DFT results

rev-vdW-DF2 predicts that an adlayer of CH on Si-terminated C54-TiSi2(111) (1.36 nm² cell) (remark: the surface itself rearranges) has a surface work function at 5.1 adsorbates/nm² of 4.23 eV, an average net Bader charge on each adsorbate at 5.1 nm^-2 of -1.77 e, a surface work function at 8.8 adsorbates/nm² of 3.92 eV, an average net Bader charge on each adsorbate at 8.8 nm^-2 of -1.82 e, a surface work function at 11.0 adsorbates/nm² of 4.09 eV and an average net Bader charge on each adsorbate at 11.0 nm^-2 of -1.76 e.
rev-vdW-DF2 predicts that an adlayer of iPr-amd on Co(0001) (1.33 nm² cell, iPr-amd: N,N'-diisopropylacetamidinate) has a surface work function at 0.8 adsorbates/nm² of 3.99 eV, an average net Bader charge on each adsorbate at 0.8 nm^-2 of -0.46 e, a surface work function at 1.5 adsorbates/nm² of 3.46 eV, an average net Bader charge on each adsorbate at 1.5 nm^-2 of -0.63 e, a surface work function at 2.3 adsorbates/nm² of 3.02 eV and an average net Bader charge on each adsorbate at 2.3 nm^-2 of -0.74 e.
rev-vdW-DF2 predicts that an adlayer of atomic Al on Ru(0001) (1.02 nm² cell) has a surface work function at 13.8 adsorbates/nm² of 4.55 eV, an average net Bader charge on each adsorbate at 13.8 nm^-2 of 0.72 e, a surface work function at 15.7 adsorbates/nm² of 4.43 eV and an average net Bader charge on each adsorbate at 15.7 nm^-2 of 0.69 e.
rev-vdW-DF2 gives (CH3)3CN adsorbed on W(110) (slab cell with a surface area of 1.78 nm²) a surface work function at 3.9 adsorbates/nm² of 3.20 eV and an average net Bader charge on each adsorbate at 3.9 nm^-2 of -1.00 e.
rev-vdW-DF2 gives atomic iodine adsorbed as a layer on Si-terminated tetragonal WSi2(112) (slab cell with a surface area of 1.24 nm²) (remark: the surface itself rearranges) a surface work function at 8.0 adsorbates/nm² of 4.88 eV, an average net Bader charge on each adsorbate at 8.0 nm^-2 of -0.35 e, a surface work function at 8.8 adsorbates/nm² of 4.85 eV, an average net Bader charge on each adsorbate at 8.8 nm^-2 of -0.32 e, a surface work function at 9.6 adsorbates/nm² of 4.68 eV and an average net Bader charge on each adsorbate at 9.6 nm^-2 of -0.32 e.
r2SCAN+rVV10 predicts that pseudomorphic Mo on bare c-TaN(100) (θ = 2 ML) (remark: includes a change of the substrate itself; a soft, vacancy-free slab, unlike the real crystal; the slab's layers can slide, which moves energies by 0.2 eV) has a WF of 4.01 eV, a shortest adlayer–N(substrate) interatomic distance, first adlayer of 2.19 Å, a mean Bader charge per first-layer atom of 0.06 e, an unsigned Hirshfeld spin moment per atom in the outermost layer of 0.00 Bohr magnetons and a top-layer d-band center, ε_d − E_F of 0.03 eV.
r²SCAN gives a freestanding NW (wire axis ∥ [110], D = 1.83 nm) of rhodium aluminide in Pm-3m (84 atoms per unit cell, composition Al42Rh42) (remark: this method missed its lab check on elements' work functions) a work function Φ of 4.17 eV.
rev-vdW-DF2 predicts that OH adsorbed on Pt(111) (slab cell with a surface area of 1.29 nm²) has a surface work function at 0.8 adsorbates/nm² of 5.81 eV, an average net Bader charge on each adsorbate at 0.8 nm^-2 of -0.34 e, a surface work function at 2.3 adsorbates/nm² of 5.98 eV, an average net Bader charge on each adsorbate at 2.3 nm^-2 of -0.35 e, a surface work function at 9.3 adsorbates/nm² of 6.00 eV and an average net Bader charge on each adsorbate at 9.3 nm^-2 of -0.34 e.
r2SCAN+rVV10 predicts that coherently strained Ir on Ta(110) (1 monolayer) has a WF of 4.65 eV, a shortest adlayer–Ta(substrate) interatomic distance, first adlayer of 2.57 Å, a mean Bader charge per first-layer atom of -0.67 e, an unsigned Hirshfeld spin moment per atom in the outermost layer of 0.25 Bohr magnetons and a top-layer d-band center, ε_d − E_F of -1.90 eV.
rev-vdW-DF2 gives an adlayer of dmbd on Al-terminated RuAl(100) (1.61 nm² cell, dmbd: 2,3-dimethylbutadiene) (remark: at best metastable in rev-vdW-DF2; a forced packing, past saturation) a surface work function at 5.0 adsorbates/nm² of 4.18 eV and an average net Bader charge on each adsorbate at 5.0 nm^-2 of -1.41 e.
r²SCAN predicts that an isolated 2.22 nm thick (111) slab of iridium in Fm-3m (10 monolayers) (remark: this method missed its lab check on elements' work functions) has a work function Φ of 5.54 eV.
rev-vdW-DF2//r2SCAN+rVV10 predicts that the clean Ag(111) surface after uptake of 1.2 Cl atoms/nm² (0.86 nm² slab cell) (remark: r2SCAN+rVV10 missed its lab check on level shifts) has a WF of 5.09 eV and a change in surface work function compared with the surface before modification of 0.35 eV.
RPBE on rescaled r2SCAN geometries predicts that an isolated 0.46 nm thick (112) slab of titanium trialuminide in I4/mmm (D022 structure, 2 atomic layers) (remark: this method missed its lab check on elements' work functions) has a work function Φ of 4.09 eV.
rev-vdW-DF2 gives C2H5 adsorbed on Ni(111) (slab cell with a surface area of 0.85 nm²) a surface work function at 8.3 adsorbates/nm² of 3.74 eV and an average net Bader charge on each adsorbate at 8.3 nm^-2 of -0.26 e.
rev-vdW-DF2//r2SCAN+rVV10 gives the clean Al(100) surface after uptake of 9.4 F atoms/nm² (1.27 nm² slab cell) (remark: a rebuilt layer, which a real surface needn't reach; r2SCAN+rVV10 missed its lab check on level shifts) a WF of 5.67 eV and a change in surface work function compared with the surface before modification of 1.23 eV.
r2SCAN+rVV10 predicts that V grown pseudomorphically on clean WC(0001) with W termination (θ = 2 ML) has a WF of 3.74 eV, a shortest adlayer–W(substrate) interatomic distance, first adlayer of 2.63 Å, a mean Bader charge per first-layer atom of 0.32 e, an unsigned Hirshfeld spin moment per atom in the outermost layer of 1.85 Bohr magnetons and a top-layer d-band center, ε_d − E_F of 0.72 eV.